r2SCAN meta-GGA predicts that FeCo2Pd intermetallic (P4/mmm, #123) has a near-Fermi-level density of states (DOS, window half-width ≈ 0.2 eV) of 0.716 states/eV per atom, an average Fermi velocity of 4.088 10⁵ m/s, a spin polarization near EF of -65.43 % and a max. atomic spin moment ms of 3.068 μ_B.
DFT (PBE) gives Al6SiGe (P-6m2, #187) (-1.5% uniaxial deformation along [1-100]) (remark: doubtful: the k-mesh, or the interpolation on it, may be too coarse) a near-Fermi-level density of states (DOS, window half-width ≈ 0.2 eV) of 0.459 states/eV per atom.
DFT (PBE) gives hcp Ag (P63/mmc) a near-Fermi-level density of states (DOS, window half-width ≈ 0.2 eV) of 0.286 states/eV per atom and an average Fermi velocity of 13.11 10⁵ m/s.
r2SCAN meta-GGA gives Co3Al4 (C2/m) a near-Fermi-level density of states (DOS, window half-width ≈ 0.2 eV) of 0.842 states/eV per atom.
DFT (PBE) predicts that NiAl2 intermetallic (Cmcm, #63) has a near-Fermi-level density of states (DOS, window half-width ≈ 0.2 eV) of 0.423 states/eV per atom.
DFT-LDA predicts that HfVO4 (P4/mmm) has a near-Fermi-level density of states (DOS, window half-width ≈ 0.2 eV) of 0.425 states/eV per atom, a spin polarization near EF of 100 % and a max. atomic spin moment ms of 1.048 μ_B.
WC gives CoCu intermetallic (R-3m, #166) a near-Fermi-level density of states (DOS, window half-width ≈ 0.2 eV) of 0.955 states/eV per atom, an average Fermi velocity of 3.557 10⁵ m/s, a spin polarization near EF of -66.08 % and a max. atomic spin moment ms of 1.669 μ_B.
SCAN gives niobium cobalt silicide (NbCoSi) (P-62m, #189) (+1.12% [0001]/[1-100] shear strain) a near-Fermi-level density of states (DOS, window half-width ≈ 0.2 eV) of 0.707 states/eV per atom.